* Ni12CoFeMn2 (#47): PBEsol formation energy from the elements -0.1 eV atom⁻¹
* MnMoB2 (#109): r2SCAN (remark: doubtful: it includes the strain energy of another functional's geometry) formation energy from the elements -0.5 eV atom⁻¹
* LiAc4HgGe2 (R-3m): r2SCAN formation energy from the elements -0.5 eV atom⁻¹
* ReSnTe4 (#156): rev-vdW-DF2 formation energy from the elements 0.2 eV atom⁻¹